Simulation summary

With transition-state theory on r2SCAN+rVV10 (no better than guessing on published processes), we obtain for the initial uptake of (diisopropylamino)silane with no inhibitor on clean Cu(111) compared with amorphous SiO2 with an OH density of 4.1 nm⁻² (at 10 Pa precursor) (remark: this method missed its lab check on sticking probabilities; first steps on ideal surfaces, not a film's selectivity; one patch of a glass that a learned potential made; the reference surface relaxed to a lower form; the slab has a lower form; this approach missed its lab check on selectivity; uptake on Cu(111) may be too high) an orders of magnitude by which uptake on Cu(111) is faster than on SiO2 at 150 °C of 0.0, an orders of magnitude by which uptake on Cu(111) is faster than on SiO2 at 250 °C of 0.4 and an orders of magnitude by which uptake on Cu(111) is faster than on SiO2 at 350 °C of 1.2.